Calculated properties

## ordered Cd₀.₂₅Hg₀.₇₅Se₀.₂₅Te₀.₇₅ in Cm
r2SCAN results
energy of mixing from Cd4SeTe3 and Hg4SeTe3 in the Cm structure: -4.811 meV/atom